Calculated properties

## bare amorphous InGaZnO4, surface Ga atom (bonded to 3 O, and to F of the adsorbate; 1.8 Å below the adsorbate-free surface's top heavy atom) beside reacted XeF2 (split into Xe (on Zn) and 2 × F (on Ga)), coverage 0.86 per nm²
HSE06 ΔSCF on r2SCAN+rVV10 geometries results
remark: its lab check passed, but had no case like this; one small patch, and a learned potential made the glass; its calibration, in a metal, may not carry over; other products may be lower
binding energy Eb of the gallium 2p3/2 level with respect to the vacuum level of the surface without adsorbates (calibrated to one measured line): 1123.68 eV

## clean GaN(10-10), surface Ga atom (bonded to 4 N, and to Mo of the adsorbate; 1.2 Å below the adsorbate-free surface's top heavy atom) beside the adsorbed product of the step MoO2Cl2 → MoO2Cl* + Cl*, adsorption density 1.01 nm⁻²
PBEsol ΔSCF on r2SCAN+rVV10 geometries results
remark: its lab check passed, but had no case like this; its calibration, in a metal, may not carry over; the product may have lower forms
binding energy Eb of the gallium 2p3/2 level with respect to the vacuum level of the surface without adsorbates (calibrated to one measured line): 1121.99 eV